Calculated properties

Sr₂BiSbO₆ (Pn3̄, #201)
functional: r²SCAN
volume: 15 Å³ per atom

Ni3PtCu3 (P63/m)
functional: r²SCAN
field gradient Vzz (Ni): 2.35 ×10²¹ V/m²
field gradient's asymmetry (Ni): 0.58
quadrupole coupling size (Ni): 9.21 MHz
highest NQR line (Ni): 4.85 MHz
field gradient Vzz (Cu): -1.00 ×10²¹ V/m²
field gradient's asymmetry (Cu): 0.07